Simulation summary

tetragonal Al-Cu compound Al<sub>2</sub>Cu in P4/mmm, no. 123; SCAN; density of electronic states g(E) within roughly 0.2 eV on either side of the Fermi level 0.282 states/eV per atom
cubic ferroferric oxide; DFT-LDA (remark: not the ground state); density of electronic states g(E) within roughly 0.4 eV on either side of the Fermi level 0.784 states/eV per atom; spin polarisation of the electronic states near the Fermi level -42.97 %; maximum local spin moment 4.088 μ_B; vs experiment: ordered moment = 3.82 μB (for Fe, A site, polarized neutron diffraction)
TiPdPt2Si3Ge in Pm, -2.25% uniaxial strain along [001]; BLYP; density of electronic states g(E) within roughly 0.2 eV on either side of the Fermi level 0.504 states/eV per atom
monoclinic Mn<sub>2</sub>ZnS<sub>3</sub> (manganese zinc sulfide) in C2/c, no. 15; HSE03 (remark: not the ground state); maximum local spin moment 4.470 μ_B